Li3Ca3Zn5Sn intermetallic (space group Imm2, No. 44) by SG4 (remark: doubtful: the cell and its end members may not have kept one structure) → energy relative to the composition-weighted average of Ca6Zn5Sn and Li6Zn5Sn in their Immm forms 57.64 meV/atom